First-principles data

In4PBiSb2 (Amm2); PET-MAD-S 1.6 (machine-learned potential); ΔEf: -0.18 eV/atom
ordered AgAlTe0.5S1.5 (C2); DFT-PBEsol; ΔEf: -0.62 eV/atom
InAlGaP3 (Cc); SCAN+rVV10; ΔEf: -0.49 eV/atom
BaZn2Sb (P4mm); r2SCAN+D3(BJ); ΔEf: -0.27 eV/atom
A15 Mo3Pt (Pm-3n); PET-OMAD-S (machine-learned potential); ΔEf: -0.12 eV/atom
InNiVBr6 (P312); DFT-HSE06 (remark: not the ground state); ΔEf: -1.08 eV/atom
TaW2CN2 (Amm2); DFT (LDA) (remark: doubtful: it includes the strain energy of another functional's geometry); ΔEf: -0.70 eV/atom
ordered CdS0.25Te0.75 (Amm2); DFT-r2SCAN; ΔEf: -0.60 eV/atom
Mo2Ge (P-31m); DFT-r2SCAN (remark: doubtful: it relaxed to a cell whose proportions differ from the given one's by over 8%); ΔEf: 0.40 eV/atom
Zn7Sn3 (C2/m); PET-OMat-S (machine-learned potential); ΔEf: 0.09 eV/atom
KCaP (P-62m); PET-MAD-S 1.6+D3(BJ) (machine-learned potential); ΔEf: -0.67 eV/atom
GaB2NSb2 (P3m1); DFT-HSE06 (remark: doubtful: it includes the strain energy of another functional's geometry); ΔEf: 0.17 eV/atom
CaH2 (Fm-3m); PET-OMAD-S (machine-learned potential); ΔEf: -0.60 eV/atom [measured: CaH2 (Pnma): formation enthalpy -186.2 kJ/mol (298 K)]
YLaCu (Cmcm); DFT-HSE06; ΔEf: -0.07 eV/atom
CaAuPdGe2 (I-4m2); PET-OMat-S (machine-learned potential); ΔEf: -0.57 eV/atom
ordered Sr1.5Ca0.5HgGe (P-4m2); MS-B86bl; ΔEf: -0.58 eV/atom
Ta2NbIr (Fm-3m); TPSS; ΔEf: -0.39 eV/atom
Li2ZnGeTe2Se2 (P1); PET-MAD-S 1.6 (machine-learned potential); ΔEf: -0.78 eV/atom
RuCu2 (Cmcm); MACE-MPA-0 (machine-learned potential); ΔEf: 0.25 eV/atom
Ti4ZnInO2 (P-6m2); MACE-MPA-0 (machine-learned potential); ΔEf: -1.36 eV/atom
Rb2LiAgThO4 (Cm); DFT (LDA) (remark: doubtful: it includes the strain energy of another functional's geometry); ΔEf: -2.26 eV/atom
ordered Ca2SeBr0.5Cl1.5 (Cm); PET-OMAD-S+D3(BJ) (machine-learned potential); ΔEf: -2.34 eV/atom
Cd4As3P5 (P2); DFT-PBEsol; ΔEf: -0.06 eV/atom
Y2Pd2O5 (P42/m); WC (remark: doubtful: it includes the strain energy of another functional's geometry); ΔEf: -2.26 eV/atom